{"compound": "La₂CoIr₅Rh₄", "space_group": "No. 71", "method": "MACE-MPA-0 (machine-learned potential)", "maximum phonon frequency at Γ (simulation cell) [cm-1]": 220.7}
{"compound": "SnBiAs₃S₇", "space_group": "No. 8", "method": "PET-MAD-S 1.6 (machine-learned potential)", "maximum phonon frequency at Γ (simulation cell) [cm-1]": 365.3}
{"compound": "GeSnC₃", "space_group": "No. 44", "method": "PET-MAD-S 1.6 (machine-learned potential)", "maximum phonon frequency at Γ (simulation cell) [cm-1]": 972.5}
{"compound": "ordered RhAl₀.₁₂₅Ga₀.₈₇₅", "space_group": "No. 146", "method": "DFT (PBEsol)", "maximum phonon frequency at Γ (simulation cell) [cm-1]": 356.2, "mixing enthalpy with respect to P213 RhAl and P213 RhGa [meV per atom]": -0.518}
{"compound": "Ca4Ag4Te4I3Cl", "space_group": "Cm", "method": "SevenNet-l3i5+D3(BJ) (machine-learned potential)", "maximum phonon frequency at Γ (simulation cell) [cm-1]": 200.2}
{"compound": "CuAg₃Hg₂Si₂Se₄Te₄", "space_group": "No. 5", "method": "MACE-MPA-0+D3(BJ) (machine-learned potential)", "maximum phonon frequency at Γ (simulation cell) [cm-1]": 363.2, "mixing enthalpy with respect to Aem2 Cu₂HgSiSe₂Te₂ and Aem2 Ag₂HgSiSe₂Te₂ [meV per atom]": -6.733}
{"compound": "AgAuN₂O₆", "space_group": "No. 3", "method": "DFT (PBEsol)", "maximum phonon frequency at Γ (simulation cell) [cm-1]": 1414}
{"compound": "ordered Mo₀.₇₅W₀.₂₅Pt", "space_group": "No. 42", "method": "EAM (force field)", "maximum phonon frequency at Γ (simulation cell) [cm-1]": 191.7, "mixing enthalpy with respect to Pmma MoPt and Pmma WPt [meV per atom]": -2.137}
{"compound": "Pb₈S₂TeSe₅", "space_group": "No. 139", "method": "GFN1-xTB (tight binding)", "maximum phonon frequency at Γ (simulation cell) [cm-1]": 257.6, "mixing enthalpy with respect to P4/mmm Pb₄STe₃ and P4/mmm Pb₄SSe₃ [meV per atom]": 6.395}
{"compound": "W4Pt4AgAu3", "space_group": "I4mm", "method": "PET-MAD-S 1.6 (machine-learned potential)", "maximum phonon frequency at Γ (simulation cell) [cm-1]": 194.4, "mixing enthalpy with respect to P4/nmm WPtAg and P4/nmm WPtAu [meV per atom]": -3.270}
{"compound": "BeZn₃S₄", "space_group": "No. 215", "method": "DFT (r2SCAN)", "maximum phonon frequency at Γ (simulation cell) [cm-1]": 495.5, "Hill-averaged Poisson ratio": 0.285, "speed of sound (longitudinal, polycrystalline) [km/s]": 6.080, "isotropic aggregate V_S [km/s]": 3.333, "elastic-constant Debye temperature T_D [K]": 421.4}
{"compound": "Y₂Co₂IrRh", "space_group": "No. 12", "method": "DFT (r2SCAN)", "remark": "not the ground state; doubtful", "maximum phonon frequency at Γ (simulation cell) [cm-1]": 264.5, "mixing enthalpy with respect to R-3m Y₂Ir₃Rh and R-3m Y₂Co₃Rh [meV per atom]": -40.85}
{"compound": "Ta₂NbVS₁₀", "space_group": "No. 6", "method": "PET-MAD-S 1.6+D3(BJ) (machine-learned potential)", "maximum phonon frequency at Γ (simulation cell) [cm-1]": 607.5, "mixing enthalpy with respect to Pm Nb₃VS₁₀ and Pm Ta₃VS₁₀ [meV per atom]": 0.389}
{"compound": "Pb₄Cd₂Te₃Se₃", "space_group": "No. 5", "method": "PET-MAD-S 1.6 (machine-learned potential)", "maximum phonon frequency at Γ (simulation cell) [cm-1]": 140.1}
{"compound": "aluminum trichloride", "space_group": "No. 148", "method": "DFT-LDA", "maximum phonon frequency at Γ (simulation cell) [cm-1]": 457.1}
{"compound": "In₂NbVO₈", "space_group": "No. 82", "method": "MACE-MPA-0 (machine-learned potential)", "maximum phonon frequency at Γ (simulation cell) [cm-1]": 789.0}
{"compound": "CsK3V4N8", "space_group": "P-4m2", "method": "MACE-MPA-0 (machine-learned potential)", "maximum phonon frequency at Γ (simulation cell) [cm-1]": 996.7}
{"compound": "NbVO4", "space_group": "Pmc21", "method": "SevenNet-l3i5 (machine-learned potential)", "maximum phonon frequency at Γ (simulation cell) [cm-1]": 698.6}
{"compound": "Cs2CuMnI2Cl4", "space_group": "Fmmm", "method": "DFT (PBEsol)", "maximum phonon frequency at Γ (simulation cell) [cm-1]": 331.4, "largest atomic spin magnetic moment [μ_B]": 3.863}
{"compound": "Ag₄Au₄Ga₂Sb", "space_group": "No. 12", "method": "DFT (r2SCAN)", "maximum phonon frequency at Γ (simulation cell) [cm-1]": 159.2}
{"compound": "Ca₂SnS₃O", "space_group": "No. 26", "method": "MACE-MPA-0 (machine-learned potential)", "maximum phonon frequency at Γ (simulation cell) [cm-1]": 355.9}
{"compound": "BiSbTe₂O₇", "space_group": "No. 5", "method": "MACE-MPA-0+D3(BJ) (machine-learned potential)", "maximum phonon frequency at Γ (simulation cell) [cm-1]": 668.4}
{"compound": "SrCaSb2O2Se3", "space_group": "Cm", "method": "SevenNet-l3i5 (machine-learned potential)", "maximum phonon frequency at Γ (simulation cell) [cm-1]": 601.0}
{"compound": "CaIn2TeS3", "space_group": "C2", "method": "PET-MAD-S 1.6+D3(BJ) (machine-learned potential)", "maximum phonon frequency at Γ (simulation cell) [cm-1]": 343.4}